Calculated properties

1. monoclinic hafnium oxide (P2₁/c), interstitial N atom (Nᵢ), overall spin moment 1 μB when the defect charge is +2, 0 μB when it is +1: HISS (remark: such values missed their lab check) ΔE_rel at q = +2, initial geometry q = +1 2.01 eV, S_HR in charge state +2, from the geometry of charge state +1 57, effective vibrational energy ħΩ of the charge +2 state along the +2/+1 configuration coordinate 32 meV, ΔE_rel at q = +1, initial geometry q = +2 2.13 eV, S_HR in charge state +1, from the geometry of charge state +2 41, effective vibrational energy ħΩ of the charge +1 state along the +2/+1 configuration coordinate 50 meV